Calculated properties

At the r2SCAN ΔSCF on r2SCAN+rVV10 geometries level, a surface Al atom (bonded to 5 O, and to Cl of the adsorbate; 1.6 Å below the adsorbate-free surface's top heavy atom) beside reacted HCl (split into Cl (on Al) and H (on O)) on α-Al2O3 with a hydroxylated (1-102) facet carrying terminal OH at 4.1 nm⁻² and bridged OH at 4.1 nm⁻² (coverage 0.82 × 10¹⁴ cm⁻²) (remark: its lab check passed, but had no case like this; other products may be lower) shows a core-level Al 2p3/2 binding-energy shift (relative to the substrate's own line) of 0.44 eV, an initial-state part of the Al 2p3/2 shift (relative to the substrate's own line) of 0.33 eV and a final-state (screening) part of the Al 2p3/2 shift (relative to the substrate's own line) of 0.11 eV.
At the PBEsol ΔSCF on r2SCAN+rVV10 geometries level, a surface Al atom (bonded to 3 N, and to Cl of the adsorbate; 1.8 Å below the adsorbate-free surface's top heavy atom) beside intact adsorbed SiMe3Cl on AlN(0001) with a 3:4 ratio of adsorbed F to top-layer Al (coverage 1.00 × 10¹⁴ cm⁻²) (remark: its lab check passed, but had no case like this; the slab has an unscreened polarization field; the slab's own field lowers the top's lines by roughly 0.55 eV against the substrate's; at best metastable, as a reacted form is lower; a bond of the surface opens) shows a core-level Al 2p3/2 binding-energy shift (relative to the substrate's own line) of 0.43 eV.